First-principles data

| Formula | Space group | System | Theory | Surface energy per unit area [J m-2] |
|---|---|---|---|---|
| La2YLuO6 | P3m1 | (11-20) surface, 3.8 Å film | PBEsol | 1.02 |